Calculated properties

LiS2Sb(001) in C2/c, film 5.5 angstroms in thickness by DFT (PBEsol) (remark: doubtful) => surface energy σ 0.2 J m⁻²
ilmenite-type MnO3Sn, Sn_Mn× center, relative to the pure elements, supercell of 40 atoms by DFT (PBE) => defect formation enthalpy ΔH_f 1.4 eV